Computed values

When WC-type NbN is calculated with rev-vdW-DF2, the electronic DOS in a window of about ±0.2 eV centered on the Fermi energy is 0.119 states/eV per atom.
When hexagonal Cd1 Pb1 Sc4 (P-6m2, no. 187) (+3% [1-100] uniaxial strain, lateral dimensions fixed) is calculated with DFT-PBEsol, the electronic DOS in a window of about ±0.2 eV centered on the Fermi energy is 1.369 states/eV per atom, the strain energy is 6.438 meV/atom and the uniaxial stress (+ tensile, − compressive) is 3.220 GPa.
When cubic As1 Ti1 (Fm-3m, no. 225) (under biaxial strain of -1.5% in the (001) plane) is calculated with WC, the electronic DOS in a window of about ±0.2 eV centered on the Fermi energy is 0.717 states/eV per atom, the average v<sub>F</sub> is 4.624 10⁵ m/s, the strain energy is 8.774 meV/atom and the avg. in-plane stress (+ = tension) is -5.587 GPa.
We ran DFT (LDA) on epsilon-Ag<sub>3</sub>Sn (Pmmn, no. 59) (+1.6% [001] uniaxial strain, lateral dimensions fixed) and found that its electronic DOS in a window of about ±0.2 eV centered on the Fermi energy is 0.279 states/eV per atom, its strain energy is 2.100 meV/atom and its uniaxial stress (+ tensile, − compressive) is 2.214 GPa.
We ran WC on gamma-TiH (P4<sub>2</sub>/mmc, no. 131) and found that its electronic DOS in a window of about ±0.2 eV centered on the Fermi energy is 0.571 states/eV per atom and its average v<sub>F</sub> is 2.477 10⁵ m/s.
We ran DFT-PBEsol on Au3CdSn (P3m1) and found that its electronic DOS in a window of about ±0.2 eV centered on the Fermi energy is 0.287 states/eV per atom.
When tetragonal Bi1 N2 Th2 (I4/mmm, no. 139) (at 2 GPa) is calculated with optB86b-vdW, the electronic DOS in a window of about ±0.2 eV centered on the Fermi energy is 0.184 states/eV per atom.
We ran DFT-r2SCAN on monoclinic C1 Ge2 Si1 (Cm, no. 8) and found that its electronic DOS in a window of about ±0.2 eV centered on the Fermi energy is 0.137 states/eV per atom.
We ran DFT-r2SCAN on cubic Hf3 N4 Ti1 (Pm-3m, no. 221) (under biaxial strain of +1.5% in the (001) plane) and found that its electronic DOS in a window of about ±0.2 eV centered on the Fermi energy is 0.385 states/eV per atom, its strain energy is 9.075 meV/atom and its avg. in-plane stress (+ = tension) is 8.854 GPa.
When cubic Bi1 Te1 (Fm-3m, no. 225) is calculated with DFT (LDA), the electronic DOS in a window of about ±0.2 eV centered on the Fermi energy is 0.782 states/eV per atom.
Experimentally, FePt3 (Pm-3m) has an ordered moment of 3.3 μB (for Fe). When isoferroplatinum (FePt<sub>3</sub>) is calculated with DFT (LDA) (remark: not the ground state), the electronic DOS in a window of about ±0.2 eV centered on the Fermi energy is 1.218 states/eV per atom, the average v<sub>F</sub> is 2.754 10⁵ m/s, the spin polarization around the Fermi energy is -41.72 % and the largest local spin magnetic moment μ<sub>spin</sub> is 3.175 Bohr magnetons.
When monoclinic Ge3 Ni4 Si1 (Pm, no. 6) (under biaxial strain of +2.4% in the (010) plane) is calculated with optB88-vdW, the electronic DOS in a window of about ±0.2 eV centered on the Fermi energy is 0.352 states/eV per atom.
When orthorhombic Cr1 Fe1 Ni4 Pt2 (Pmmm, no. 47) is calculated with DFT (LDA), the electronic DOS in a window of about ±0.2 eV centered on the Fermi energy is 1.182 states/eV per atom, the spin polarization around the Fermi energy is 1.77 % and the largest local spin magnetic moment μ<sub>spin</sub> is 2.841 Bohr magnetons.
We ran DFT-PBE on a freestanding sheet of Ge1 Mo1 Te3 and found that its electronic DOS in a window of about ±0.2 eV centered on the Fermi energy is 0.520 states/eV per atom, its spin polarization around the Fermi energy is 60.10 % and its largest local spin magnetic moment μ<sub>spin</sub> is 2.007 Bohr magnetons.
When Hf2CdP2 (P4mm) (at 10 GPa) is calculated with DFT-r2SCAN, the electronic DOS in a window of about ±0.2 eV centered on the Fermi energy is 0.467 states/eV per atom.
We ran LAK on cubic Ag1 Mg1 Sn1 Zn1 (F-43m, no. 216) and found that its electronic DOS in a window of about ±0.2 eV centered on the Fermi energy is 0.425 states/eV per atom and its average v<sub>F</sub> is 10.90 10⁵ m/s.